BN(110) (F-43m)/AlGaN₂(100) (Pmc2₁) [wurtzite (11-20)] stack | r²SCAN+rVV10 | work of separation per unit area 1.26 J/m^2 | minimum atom–atom distance between film and substrate 1.45 angstrom | interface dipole potential step ΔV 0.980 eV
PtGe(001) (Pnma)/MgO(100) (Fm-3m) stack | r²SCAN+rVV10 | minimum atom–atom distance between film and substrate 2.00 angstrom | interface dipole potential step ΔV 1.91 eV
K(110) (Im-3m) on an Y₂Si₂O₇(110) (C2/m) substrate | r²SCAN+rVV10 with HSE06 band edges (remark: this method failed a lab check: a barrier's change between two metals on one substrate) | φBn 1.09 eV | φBp 5.52 eV
Ni2Si on CdS(10-10) | r²SCAN with HSE06 band edges (remark: this method failed a lab check: a barrier's change between two contacts on one III–V crystal; this method failed a lab check: a barrier's change between two nitrides or other such compounds on Si or Ge) | φBn 0.361 eV | φBp 1.80 eV
TiGe₂(001) (Fddd)/CdS(0001)A (P6₃mc) stack | r²SCAN+rVV10 | minimum atom–atom distance between film and substrate 2.34 angstrom
TaN(100) (Fm-3m)/Ba₂OTe(001) (P4/nmm) stack | r²SCAN+rVV10 (remark: this method failed a lab check: work of separation) | work of separation per unit area 0.787 J/m^2
ZnS(110) (F-43m)/SiC(110) (F-43m) stack | r²SCAN+rVV10 | work of separation per unit area 1.63 J/m^2 | minimum atom–atom distance between film and substrate 1.87 angstrom | interface dipole potential step ΔV -0.427 eV
HfB (Cmcm), partner: GaN(10-10) | r²SCAN+rVV10 | r2SCAN+rVV10 work of adhesion to GaN(10−10) 2.66 J/m^2 | wetting ratio with the (10−10) surface of GaN calculated using r2SCAN with rVV10 nonlocal correlation 0.61 | interfacial energy with GaN(10−10) (r2SCAN+rVV10) 1.60 J/m^2
SrSnO₃(010) (Pnma)/Sr₂TiO₄(001) (I4/mmm) stack | r²SCAN+rVV10 | work of separation per unit area 2.88 J/m^2 | minimum atom–atom distance between film and substrate 2.09 angstrom | interface dipole potential step ΔV 2.28 eV
monolayer InSe on TiSe2 | r²SCAN+rVV10 with HSE06 band edges (remark: this method failed a lab check: a barrier's change between two contacts, against spectra) | φBn 1.32 eV | φBp 1.10 eV
IrO₂(110) (P4₂/mnm) on a ZnSb₂O₆(100) (P4₂/mnm) substrate, fit 3 | r²SCAN+rVV10 with HSE06 band edges (remark: this method failed a lab check: a barrier's change between two metals on one substrate) | φBn 0.283 eV | φBp 2.53 eV
CuBeAlSi₂S₇ (P3₁) | r2SCAN meta-GGA | calculated band gap 1.95 eV
TlGa₃O₆ (Pna2₁), carriers: electrons | HSE06 hybrid DFT | HSE06 conduction-band effective mass in the light-mass direction 0.24 mₑ | me* (HSE06, heaviest direction) 0.25 mₑ | assured HSE06 electron DOS effective mass 0.24 mₑ | n-type Fermi surface complexity factor Nv*K* from HSE06 1 | assured Nv*K* for electrons (HSE06) 1 | minimum vertical separation between the two lowest conduction bands near the CBM (HSE06) 1.95 eV
Na₂Te(111) (Fm-3m)/Ba₃V₂O₈(0001) (R-3m) heterojunction | r²SCAN+rVV10 with HSE06 band edges | valence band discontinuity ΔEv (positive if higher in Na₂Te) 3.24 eV | conduction band discontinuity ΔEc (positive if higher in Na₂Te) 0.619 eV
Sb/BeTe(001) Schottky junction | r²SCAN with HSE06 band edges (remark: this method failed a lab check: a barrier's change between two contacts on one III–V crystal; this method failed a lab check: a barrier's change between two nitrides or other such compounds on Si or Ge) | φBn 1.96 eV | φBp 0.452 eV
Hg₀.₅Cd₀.₅S₀.₃₁₂₅Te₀.₆₈₇₅–Hg₀.₃₇₅Cd₀.₆₂₅Se₀.₆₂₅Te₀.₃₇₅ heterointerface on CdTe(001) | HSE06 + SOC | conduction band discontinuity ΔEc (positive if higher in Hg₀.₃₇₅Cd₀.₆₂₅Se₀.₆₂₅Te₀.₃₇₅) -0.0855 eV | valence band discontinuity ΔEv (positive if higher in Hg₀.₅Cd₀.₅S₀.₃₁₂₅Te₀.₆₈₇₅) 0.162 eV | calculated band gap Eg of Hg₀.₅Cd₀.₅S₀.₃₁₂₅Te₀.₆₈₇₅ 0.316 eV | calculated band gap Eg of Hg₀.₃₇₅Cd₀.₆₂₅Se₀.₆₂₅Te₀.₃₇₅ 0.393 eV